[LAK on r²SCAN geometries] InGaZnO₄ (amorphous, low density, 5.24 g/cm³), O atom (bonded to 3 In and 1 Zn; 3.85 Å from the defect) at interstitial H (charge -1; as a hydroxyl; nearest metals Ga at 2.3 Å, Zn at 2.6 Å, Ga at 2.7 Å, Ga at 3.0 Å and In at 3.6 Å) (remark: such values missed their lab check; a learned potential made the glass; metals trap two of the electrons, and in HSE06 such forms are almost never as stable as charge +1): C_Q (e²qQ/h) of ¹⁷O = 3.86 MHz